Computed values

In24IrSi23O72 [C2]
functional: HSE06
calculated band gap: 1.96 eV

GdAu2In [Fm-3m], (110) surface
functional: RPBE
remark: on (110), nearest to Au
barrier to splitting gaseous H2 in RPBE: 0.47 eV
transition-state energy for splitting H2 in RPBE: 0.47 eV
energy of H2's fragments side by side in RPBE: 0.29 eV